Simulation summary

When a surface W atom (bonded to H and 10 W, and to C of the adsorbate; level with the adsorbate-free surface's top heavy atom) beside intact adsorbed Pt(MeCp)Me3 on adsorbate-free W (110) facet (0.88 nm⁻² coverage) is calculated with r²SCAN+rVV10 (remark: partly dissociated, with a bond stretched by over 18%; at best metastable, as a reacted form is lower), the d(W–H) is 2.23 angstrom, the minimum bond distance r_min(W–W) is 2.67 angstrom, the maximum bond distance r_max(W–W) is 3.18 angstrom and the W–C(ads) bond length is 2.36 angstrom.